According to HSE06, a two-dimensional (2D) nanosheet of molybdenum selenide (MoSe2) (biaxial strain ε∥ = -3%) has an ionization energy of 5.61 eV.
According to r2SCAN, a two-dimensional (2D) nanosheet of Sb2Te3 (biaxial strain ε∥ = -1%) has an ionization energy of 5.04 eV.
At the LAK level, a two-dimensional (2D) nanosheet of GeSe shows an ionization energy of 4.80 eV.
At the RPBE level, a two-dimensional (2D) nanosheet of GeTe (biaxial strain ε∥ = -3%) shows an ionization energy of 3.87 eV.
According to AM05, a two-dimensional (2D) nanosheet of GaSbTe3 (cell parameters taken from InSbTe3) (remark: doubtful) has an ionization energy of 4.80 eV.
At the LDA level, a sheet of Ga2SeS (remark: doubtful) shows an ionization energy of 6.21 eV.
According to HSE06@PBE, a sheet of GeSSe (on the lattice of SnSSe) (remark: doubtful) has an ionization energy of 6.76 eV.
According to r2SCAN, a two-dimensional (2D) nanosheet of indium gallium telluride (InGa5Te6) has an ionization energy of 5.26 eV.
According to PBEsol, a sheet of Pt2SSe3 (remark: doubtful) has an ionization energy of 5.64 eV.
According to r²SCAN+rVV10, a two-dimensional (2D) nanosheet of Sn3Se5S (biaxial strain ε∥ = +1%) (remark: doubtful) has an ionization energy of 6.44 eV.
According to HSE06@PBE, a sheet of Sb4Se3Te3 (-3% biaxial strain in its plane) has an ionization energy of 4.84 eV.
At the rev-vdW-DF2 level, a two-dimensional (2D) nanosheet of GeSb2Se4 (remark: doubtful) shows an ionization energy of 5.04 eV.
At the r2SCAN level, a two-dimensional (2D) nanosheet of gallium nitride (GaN) shows an ionization energy of 5.53 eV.
According to r2SCAN, a two-dimensional (2D) nanosheet of Ga3Se2S has an ionization energy of 6.20 eV.
According to PBEsol, a sheet of WMoSe4 has an ionization energy of 5.04 eV.
At the PBEsol level, a sheet of AlGa2Sb3S9 (remark: doubtful) shows an ionization energy of 5.88 eV.
At the PBE level, a two-dimensional (2D) nanosheet of InSbTe3 (remark: doubtful) shows an ionization energy of 4.94 eV.
At the MS2 level, a two-dimensional (2D) nanosheet of tin iodide (SnI2) shows an ionization energy of 6.00 eV.
At the HSE06@PBE level, a two-dimensional (2D) nanosheet of hafnium zirconium selenide (HfZrSe4) shows an ionization energy of 5.88 eV.
According to PBEsol, a two-dimensional (2D) nanosheet of Mo2SSe3 (biaxial strain ε∥ = -1.5%) (remark: doubtful) has an ionization energy of 5.59 eV.
At the PBE level, a two-dimensional (2D) nanosheet of Al2NCl (biaxial strain ε∥ = +0.75%) shows an ionization energy of 5.38 eV.
At the optB86b-vdW level, a two-dimensional (2D) nanosheet of Bi2Al2As3I3 (cell parameters taken from Bi2Al2As3Br3) (remark: doubtful) shows an ionization energy of 5.09 eV.
According to LDA, a two-dimensional (2D) nanosheet of BiInSTe2 (remark: doubtful) has an ionization energy of 5.08 eV.
At the PBEsol level, a two-dimensional (2D) nanosheet of GeScSbTe4 (remark: doubtful) shows an ionization energy of 3.70 eV.